DFT results

N<sub>2</sub>H<sub>4</sub>* dissociation into NH<sub>2</sub>NH* + H* on the Ru(0001) surface at an acac coverage of 2.5 nm⁻², 1.59 nm² cell, acac: acetylacetonate by optB88-vdW//rev-vdW-DF2 (remark: the same calculation in rev-vdW-DF2 missed its lab check on clean surfaces' barriers; the barrier may be too high, as the path starts above the reactants' lowest state) -> activation energy from the adsorbed reactant 1.29 eV, E<sub>TS</sub> − E(separately adsorbed products) 1.07 eV
CH<sub>3</sub>NC* → CH<sub>2</sub>NC* + H* on Mo(111) by optB88-vdW//rev-vdW-DF2 (remark: the same calculation in rev-vdW-DF2 missed its lab check) -> activation energy from the adsorbed reactant 0.78 eV